Simulation summary

compound, symmetry, system, functional, remark, ionization potential [eV]
Na2Te, Fm-3m, "(110) surface, 7.8 Å film", revPBE+D3(BJ), -, 4.45
beta-Ge3N4, #176, "(0001) surface plane, 6.2 Å thick film", PBE0@PBE, -, 7.41
ordered AlTe0.5Se0.5, -, isolated sheet, HSE06+D3(BJ), doubtful, 5.62
AlO4P, #4, "(001) surface plane, 4.5 Å thick film", HSE06, -, 9.63